{"formula": "non-polar orthorhombic (Pbcn) HfO2 with La on 12.5% of the cation sites and compensating vacancies on 3.12% of the O sites, with the dopants filling adjacent cation planes in turn, normal to the polar phase's c axis", "case": "unstrained Hf₂₈La₄O₆₂ supercell", "xc": "HSE06 on r2SCAN+rVV10 geometries", "remark": "not checked against measurements; the polar phase is strongly distorted", "ΔE vs. Pca2_1 [meV per formula unit]": 34.6}